DFT results

formula; space group; case; method; result
boron nitride; F-43m, #216; -; r2SCAN; net magnetic moment μ 0.00 μ_B/atom
BaNiO3; P63cm; -; r2SCAN+U; E_f -1.88 eV/atom
I3 La4 Si2; P-3m1, #164; -; isotropic Eliashberg theory in r2SCAN; Tc (iso. Eliashberg, r2SCAN) 0.0 K
Co2 In9 Sr1(11-21) surface; P6/mmm, #191; nonmagnetic calculation; r2SCAN; specific surface energy 0.77 J/m^2
As1 Sm1 Te1; Pnma, #62; -; r2SCAN+rVV10; "ρ_calc 7.48 g/cm^3; decomposition energy (negative if stable) -80 meV/atom"
Ca2 F8 K1 La1(1 1 2) surface; I4/mmm, #139; -; r2SCAN; ionization energy 8.01 eV
Ta2Cr2C3; C2/m; (101) surface; r2SCAN; electron work function 3.76 eV
Fe2 K1 S3; Cmcm, #63; -; r2SCAN; bulk modulus K 21 GPa
CoRu3; P63/mmc; -; LDA; volume per atom 12.3 A^3/atom
Ba1 Fe2 O1 S2; Pmmn, #59; -; r2SCAN; "ρ_calc 4.48 g/cm^3; decomposition energy (negative if stable) 16 meV/atom; energy of cohesion 4.85 eV/atom"
Sc5 Si2 Te1; I4/mcm, #140; -; r2SCAN+rVV10; "shear modulus of elasticity 51 GPa; Young's modulus 127 GPa"
Bi2 Ca1 Se4; R-3m, #166; -; AMSET (on HSE06's bands); "electron mobility in the photodiode 124.6 cm²/(V s); μh (photodiode) 39.7 cm²/(V s)"